{"formula": "SnSi5Ge6", "sg": "Pm, monoclinic", "case": "+5.4% shear deformation between [010] and [100]", "xc": "GFN1-xTB (tight binding)", "E(ε) − E(0) [meV atom⁻¹]": 7.976, "σ_shear [GPa]": 1.975}
{"formula": "Bi2Pb2Se5", "sg": "P-3m1, trigonal", "case": "+1% (0001) biaxial strain", "xc": "rev-vdW-DF2", "E(ε) − E(0) [meV atom⁻¹]": 1.158, "mean in-plane stress (negative in compression) [GPa]": 0.744}
{"formula": "Zr2LaNaO6", "sg": "I-42m, tetragonal", "case": "+1% (001) biaxial strain", "xc": "DFT-PBE", "E(ε) − E(0) [meV atom⁻¹]": 2.123, "mean in-plane stress (negative in compression) [GPa]": 2.627}
{"formula": "SnSiO4", "sg": "Cmmm", "case": "-2% biaxial strain in the (001) plane", "xc": "SevenNet-0 (machine-learned potential)", "E(ε) − E(0) [meV atom⁻¹]": 10.18, "mean in-plane stress (negative in compression) [GPa]": -8.097}
{"formula": "ordered Ga0.2Al0.8Sb", "sg": "Imm2, orthorhombic", "case": "+0.75% (100) biaxial strain", "xc": "PET-MAD-S 1.6 (machine-learned potential)", "E(ε) − E(0) [meV atom⁻¹]": 1.048, "mean in-plane stress (negative in compression) [GPa]": 0.756}
{"formula": "CdMgSSe", "sg": "Pmm2, orthorhombic", "case": "uniaxially strained by -0.5% along [010]", "xc": "DFT-PBEsol", "E(ε) − E(0) [meV atom⁻¹]": 0.114, "stress along the uniaxial loading direction (positive for tension) [GPa]": -0.236}
{"formula": "GeSiN2O", "sg": "P21", "case": "-2% uniaxial strain along [010]", "xc": "DFT-PBEsol", "E(ε) − E(0) [meV atom⁻¹]": 4.397, "stress along the uniaxial loading direction (positive for tension) [GPa]": -5.067}
{"formula": "GeC3Si6", "sg": "Cm", "case": "+2% biaxial strain in the (001) plane, other dimensions held", "xc": "DFT-PBEsol", "remark": "doubtful", "E(ε) − E(0) [meV atom⁻¹]": 9.740}
{"formula": "TiFe2BaO6", "sg": "R3, rhombohedral", "case": "uniaxially strained by +2% along [0001]", "xc": "PET-OMat-S (machine-learned potential)", "E(ε) − E(0) [meV atom⁻¹]": 2.676, "stress along the uniaxial loading direction (positive for tension) [GPa]": 3.405}
{"formula": "FeLa2LiO6", "sg": "R-3, rhombohedral", "case": "-1.2% (0001) biaxial strain", "xc": "CHGNet 0.3.0 (machine-learned potential)", "E(ε) − E(0) [meV atom⁻¹]": 1.699, "mean in-plane stress (negative in compression) [GPa]": -2.106}
{"formula": "Mg7SiN6", "sg": "Ibam, orthorhombic", "case": "-0.8% (001) biaxial strain", "xc": "DFT-PBE", "E(ε) − E(0) [meV atom⁻¹]": 1.183, "mean in-plane stress (negative in compression) [GPa]": -1.980}
{"formula": "MoW2O9", "sg": "Cmmm, orthorhombic", "case": "+1.12% shear deformation between [010] and [100]", "xc": "DFT-PBEsol", "E(ε) − E(0) [meV atom⁻¹]": 0.847, "σ_shear [GPa]": 1.600}